{"formula": "rhombohedral Co9MoTa2", "sg": "#166", "xc": "PET-OMat-S (machine-learned potential)", "compression modulus [GPa]": 223}
{"formula": "tetragonal ordered Ba0.5Ca0.5GeO3", "sg": "#123", "xc": "rigid-ion Morse (force field)", "compression modulus [GPa]": 198}
{"formula": "monoclinic Ga6Te2Se3S", "sg": "#8", "xc": "PET-OMAD-S+D3(BJ) (machine-learned potential)", "compression modulus [GPa]": 34}
{"formula": "Pd", "sg": "Fm-3m", "xc": "optB88-vdW", "compression modulus [GPa]": 170, "measured": "bulk modulus = 193.06 GPa (cubic, 298 K)"}
{"formula": "rhombohedral ordered In0.4Ga0.6Sb", "sg": "#160", "xc": "MACE-MPA-0 (machine-learned potential)", "compression modulus [GPa]": 45}
{"formula": "trigonal Ga2BiLaO6", "sg": "#164", "xc": "MACE-MPA-0 (machine-learned potential)", "compression modulus [GPa]": 137}
{"formula": "tetragonal PtBe12", "sg": "#139", "xc": "PBE", "compression modulus [GPa]": 134}
{"formula": "Mg4S3Te", "sg": "P3m1", "xc": "PBEsol", "compression modulus [GPa]": 50}
{"formula": "orthorhombic ordered Ta0.5Nb0.5Ru", "sg": "#47", "xc": "MACE-MPA-0 (machine-learned potential)", "compression modulus [GPa]": 214}
{"formula": "orthorhombic Sn2NiCu5", "sg": "#25", "xc": "PET-OMat-S (machine-learned potential)", "compression modulus [GPa]": 115}
{"formula": "monoclinic Cu2PtCo", "sg": "#10", "xc": "MACE-MPA-0 (machine-learned potential)", "compression modulus [GPa]": 175}
{"formula": "tetragonal ordered AlSb0.5As0.5", "sg": "#115", "xc": "LDA", "compression modulus [GPa]": 65}